Calculated properties

crystal	symmetry	functional	polycrystalline transverse sound velocity [km s⁻¹]	Debye characteristic temperature from elastic data [K]
orthorhombic IrInS	Pmn2_1, #31	PBEsol	2.614	330.4
tetragonal NaBVO4	I-4, #82	PBEsol	3.212	464.5
monoclinic MgBeSe2	Cm, #8	r2SCAN	2.819	337.8
triclinic ordered Mg0.5Cd0.5AgScTe3	P1, #1	PBEsol	1.192	125.5
orthorhombic NiAu5Pd2	C222, #21	PET-OMat-S (machine-learned potential)	1.400	185.7
monoclinic YTlTeS	C2/m, #12	PET-OMAD-S (machine-learned potential)	1.853	200.8
triclinic ordered Mg0.25Zn0.25Hg0.5O	P-1, #2	SevenNet-0 (machine-learned potential)	1.787	249.3
tetragonal Sb2CrO2Te3	I4/mmm, #139	PBEsol	1.718	210.1
orthorhombic BaSr2O3	Cmcm, #63	PBEsol	2.653	338.7
orthorhombic B3N2P	Imm2, #44	GFN1-xTB (tight binding)	8.417	1392
Ti6Rh2MnCo3	I4mm	MACE-MPA-0 (machine-learned potential)	2.593	363.4
triclinic ordered K1.5Rb0.5Sn0.5Ge0.5As2	P1, #1	MACE-MPA-0 (machine-learned potential)	1.276	132.6